Computed values

r2SCAN on r2SCAN+rVV10 geometries gives a vacuum-separated HfO<sub>2</sub> (001) slab containing 6 cation planes and constructed from the non-centrosymmetric orthorhombic structure (space group Pca2_1) (polar axis c, at -3% biaxial strain, bare, faces named by its polarization as cut) (remark: not checked against measurements; the film left that phase as it relaxed, and what it became depends on the search) a surface excess energy per unit area, averaged over both sides and referenced to the equally strained crystal of 1.401 J m⁻². HSE06 on r2SCAN+rVV10 geometries gives a free-standing (001) film of 6 cation layers cut from tetragonal (P42/nmc) ZrO2 (indexed on a 3.6 × 3.6 × 5.2 Å cell, with 1 × (O replaced by 2 F) on each face per 26 Å² cell) (remark: not checked against measurements; the film left that phase as it relaxed, and what it became depends on the search) an excess energy normalised to surface area, averaged over both sides, taking the crystal and free HF and H<sub>2</sub>O at 0 K as zero of -0.394 J m⁻² and a relative energy (references: monoclinic P21/c bulk, free HF and free H<sub>2</sub>O, 0 K) of -10.5 meV per cation. PBEsol on r2SCAN+rVV10 geometries gives a vacuum-separated Hf<sub>0.5</sub>Zr<sub>0.5</sub>O<sub>2</sub> (101) slab containing 8 cation planes and constructed from the non-centrosymmetric orthorhombic structure (space group Pca2_1) (polar axis c, Hf and Zr in alternate planes, with 3 H2O taken up on each face per 37 Å² cell) (remark: not checked against measurements; includes the effect of the field from its faces' net charge; it may have no barrier to the lower form; only metastable) a slab energy in excess of the bulk crystal and free H<sub>2</sub>O at 0 K, divided by the total area of both surfaces of -0.054 J m⁻² and a relative energy (references: bulk monoclinic P21/c and free H<sub>2</sub>O, 0 K) of 39.7 meV per cation.